Simulation summary

According to MACE-MPA-0 (machine-learned potential), CoNi2Zn (11-20) [R-3m] (5.0 Å film) has a surface energy of 2.0 J/m².

At the r2SCAN level, Pd2Ni [P-1] shows an average volume per atom of 14 Å^3/atom.

According to HSE06, Ga2STe2 (100) [Imm2] (8.2 Å film) has a surface energy of 0.3 J/m².

According to HISS, Ga replacing B (Ga_B) in MnB2 [P6/mmm] (1 in 16) has a N(E) within ~0.4 eV of EF of 0.065 states/eV per atom, a total magnetic moment per cell of 0.000 μB and a largest on-site spin moment of 3.486 μB.

At the PBEsol level, K2MnI5 [I4mm] shows a magnetization M of 0.5 μB per atom.

At the r2SCAN+rVV10 level, Zr2MoRh [Fm-3m] (remark: doubtful: it includes the strain energy of another functional's geometry) shows a formation enthalpy of -0.5 eV atom⁻¹.

According to HSE06+D3, a two-dimensional crystal of ZrTeS4 [P2/m] (3 layers) has an IP of 6.2 eV.

At the PBEsol level, a neutral vacancy on the Ga sublattice (V_Ga) in RuGa2Al6 [P31m] (27-atom cell, from the pure elements) shows an E_f of 1.4 eV.

According to PET-OMAD-S (machine-learned potential), ordered Sn0.5Ge0.5 [C2/m] has an average volume per atom of 28 Å^3/atom.

According to PBEsol, a (010)-oriented film of Y6C2NTe3 (about 11 Å thick ({11-20} on the underlying hexagonal axes)) has a WF of 3.3 eV.

According to HSE06, K2YO6I (110) [Fm-3m] (11.6 Å film) has an average nearest-neighbor distance ⟨dNN⟩ of 2.063 Å, a separation of the film's two opposite outermost atomic planes of 11.27 Å and a shortest interatomic contact of 1.793 Å.

According to r2SCAN, Hg replacing Zn (Hg_Zn) in Zr2Cu2Zn [P4/mbm] (1 in 6) has a substitutional energy of -0.2 eV.

According to PET-OMAD-S (machine-learned potential), ordered Ge0.5Sn0.5Se0.125S0.375Te0.5 [Pm] has a compression modulus of 40 GPa.

According to LDA, a neutral vacancy on the P sublattice (V_P) (site 3 of 4) in ordered AlP0.8Sb0.2 [Cm] (50-atom cell) (remark: doubtful) has a total magnetic moment per cell of 0.222 μB and a largest on-site spin moment of 0.018 μB.

According to r2SCAN, CoPt3Ni4 [P4/mmm] has an a-axis lattice constant of 2.681 Å and a lattice parameter c of 13.95 Å.

At the PET-OMat-S (machine-learned potential) level, a neutral vacancy on the Sn sublattice (V_Sn) (site 1 of 3) in ordered Sn0.1875Si0.8125 [Cm] (32-atom cell, Si-rich) shows an E_f of 2.7 eV.

At the r2SCAN+SOC level, LuCu2Si2 (100) [I4/mmm] (7.7 Å film) shows a WF of 4.3 eV.

At the PBEsol level, YSc4 [I4/m] (remark: without LO-TO splitting) shows a top zone-centre optical mode of 188 1/cm.

At the PBEsol level, P replacing O (P_O) (2-fold site) in PdHgRh2O6 [Cmmm] (1 in 18) shows a substitutional energy of 1.8 eV.

At the r2SCAN level, PdCu3 (100) [I4/mmm] (5.5 Å film) shows a N(E) within ~0.2 eV of EF of 0.270 states/eV per atom.

According to PBEsol, SnSi3C [Imm2] has a wavenumber of the lowest-lying optical phonon at the Brillouin zone centre (negative if imaginary) of 75.26 1/cm.

At the PBEsol level, a neutral vacancy on the Hf sublattice (V_Hf) in Hf2TiNi4Si4 [Immm] (33-atom cell, from the pure elements) shows an E_f of 4.4 eV.

At the MACE-MPA-0 (machine-learned potential) level, Ni replacing Pd (Ni_Pd) in YPt5Pd2 [Pbam] (1 in 8) shows a substitutional energy of 0.3 eV.

According to r2SCAN, neutral Cu on the Sc site (Cu_Sc) (next to 2 Cu) in Sc5Cu2 [C2/c] (28-atom cell) has a N(E) within ~0.4 eV of EF of 0.897 states/eV per atom.